compound & symmetry & case & method & remark & result \\
\hline
Janus monolayer TaOBrI of NbOI$_2$ type with Br on top and I on the bottom & - & with the ferroelectric distortion removed, cell fully relaxed & DFT (LDA) & not checked against measurements; it has no polar well & total energy minus that of the polar form 0.0 meV per 8-atom cell \\
Ta$_2$AlC & No. 194 & diffusion of interstitial B, B on the C site with that C atom displaced, fastest direction, in the (001) plane, 1 bar each of B$_2$H$_6$ and H$_2$, dilute limit, no compound formation & r2SCAN+rVV10 + harmonic transition-state theory on rescaled r2SCAN geometries and vibrations & not checked against measurements; the lowest interstitial has a host atom off its site, which may take a high barrier to reach; in the undisturbed crystal it would dissolve less, bind to vacancies more strongly and perhaps move faster; reaching this path from the most stable site may cost more & log10 permeability in atoms/(m·s) at 100 °C -1.5 \\
a Se vacancy with added O near the interface of amorphous Al2O3 on monolayer WSe2 & - & 1.6 Å into the monolayer WSe2 from interface 1 & HISS & one site in one model; includes a wider rearrangement of the stack; not checked against measurements & ΔE$_{pass}$ vs. O$_2$ molecules, Fermi level at the monolayer WSe$_2$ midgap (exothermic < 0) -4.50 eV; passivation reaction energy (negative if exothermic) from H2O, releasing H2 (Fermi level at mid-gap of monolayer WSe2) -1.74 eV \\
beta-Si$_3$N$_4$ & - & C-Ge pair (C$_{\mathrm{Si}}$–Ge$_{\mathrm{Si}}$), charge -1, spin 1/2, about C1 symmetry, nucleus: C with 3 N at 1.43 to 1.45 Å, part of the defect and with the most spin & r2SCAN on HSE06 geometries & - & local spin population from Voronoi analysis 0.622 electrons \\
clean Cu(111) & - & Cl atom (in ClO2W; bonded to W) of reacted WO2Cl2 (split into ClO2W (on Cu) and Cl (on Cu)), adsorbed at a surface density of 1.14 × 10¹⁴ per cm² & RPBE ΔSCF on r2SCAN+rVV10 geometries & its lab check passed, but had no case like this; other products may be lower & E$_B$(Cl 2p3/2) (E$_F$ = 0, calibrated to one experimental line) 199.02 eV \\
anatase-phase TiO$_2$/GeO$_2$ superlattice with (001) interfaces & - & layers alternately 2 and 1 cation planes thick, unstressed cell, SG C2/c & HSE06 on r2SCAN+rVV10 geometries & not checked against measurements & theoretical E$_{gap}$ 3.82 eV \\
bare W(110) & - & surface W atom (bonded to 10 W, and to 2 C of the adsorbate; level with the adsorbate-free surface's top heavy atom) beside the adsorbed product of the step W(CO)5* → W(CO)4* + CO* (earlier: W(CO)6 dissociates at its bond to CO), coverage 0.88 per nm² & r2SCAN on r2SCAN+rVV10 geometries & the product may have lower forms & ground-state Bader charge of W 0.38 e; atoms-in-molecules (AIM) charge on W with the core vacancy present and its charge counted -0.21 e \\
gas-phase dissociation Hf(NMe2)2(OH)2⁺ → Hf(NMe2)(OH)2 + NMe2⁺ (rearranged) & - & - & ωB97M-V//ωB97X-D3(BJ) & not checked against measurements & dissociation energy (T = 0 K) 2.60 eV \\